Computed values

Calculations on Ce2OC2N4 (No. 15) with HSE06 yield a computed energy band gap of 3.63 eV. With r2SCAN+rVV10, we obtain for Laves phase Bi2Cs an unscreened plasma energy of the conduction electrons of 6.06 eV, a position of the lowest plasmon resonance of 9.24 eV, a quasi-static Q_LSPR (−ε1/ε2) at 633 nm of 3.9, an opaque-surface solar absorptance α_sol of 18 %, a visible light transmittance of a 10 nm film of 63 % and a ⟨ε2^inter⟩ (800–2500 nm) of 28. Calculations on PdCs2I2Br4 (No. 139) with r2SCAN+rVV10 shifted to the HSE06 gap yield a n(0) of 2.81, an ε∞ of 7.92, a long-wavelength Δn of 1.469, a birefringence at 589 nm of 0.616, a photon energy at which the direct absorption coefficient reaches 1 μm⁻¹ of 1.59 eV and a computed onset–gap separation (E_onset − E_gap) of 0.39 eV. With r2SCAN+rVV10, we obtain for YLaSb (No. 129) a ⟨ε2^inter⟩ (800–2500 nm) of 18. Experimentally, CaC2 (I4/mmm) has a refractive index of 1.75 and a refractive index of 1.75 (tetragonal, at 589 nm, single value). Calculations on calcium acetylide (No. 139) with r2SCAN shifted to the HSE06 gap yield an ordinary-ray index of refraction at a wavelength of 589 nm of 1.86 and a nc(589 nm) of 2.22. Calculations on K2TbIO6 (Fm-3m) with r2SCAN yield a volume per atom of 14.0 Å^3/atom. Calculations on Zn3Co13 (No. 38) with r2SCAN yield a net magnetic moment μ of 1.53 μB per atom. Calculations on Cu3Ni (No. 166) with r2SCAN yield a 3d-projected local density of states at the Fermi level per eV per nickel atom of 0.94 and a 3d-projected local density of states at the Fermi level per eV per copper atom of 0.11. With r2SCAN, we obtain for MnCu2SiS4 (No. 121) a net magnetic moment μ of 0.00 μB per atom. With r2SCAN+rVV10, we obtain for UY3Cs4Se8 (No. 166) a mean atoms-in-molecules (AIM) basin volume for Cs of 37.0 Å3, a mean atoms-in-molecules (AIM) basin volume for Y of 15.6 Å3, a mean atoms-in-molecules (AIM) basin volume for U of 22.7 Å3 and a mean atoms-in-molecules (AIM) basin volume for Se of 37.8 Å3. With r2SCAN, we obtain for RhCo4 (No. 87) a G-modulus of 97.2 GPa, a Young's modulus of 253 GPa, a ν of 0.30, a density of 9.60 g/cm³, a bulk modulus −V(∂P/∂V) of 213 GPa and an elastic anisotropy index Aᵁ of 1.7. With r2SCAN+rVV10, we obtain for As (Cmce) a small-sphere absorption in water over the 400–700 nm range of 4.8 μm²/μm³ and a small-sphere absorption in water over the 700–1350 nm range of 1.2 μm²/μm³.